DFT results

- Li2TlCu2Te3 (P-4m2): r²SCAN density 6.29 g/cm^3, decomposition energy ΔEd (compound minus competing phases) 78 meV per atom, cohesive energy (E_coh) 2.97 eV per atom, total density of states (TDOS) at EF 0.39 per eV per atom
- AlLiPtZn (F-43m, cubic): r²SCAN density 8.85 g/cm^3, decomposition energy ΔEd (compound minus competing phases) 4 meV per atom, cohesive energy (E_coh) 3.82 eV per atom, total density of states (TDOS) at EF 0.27 per eV per atom
- K7RbSnZn (R3m, rhombohedral): r²SCAN magnetization M 0.0 μB/atom
- BePtSr (P2_13, cubic): r²SCAN ΔHf -0.6 eV per atom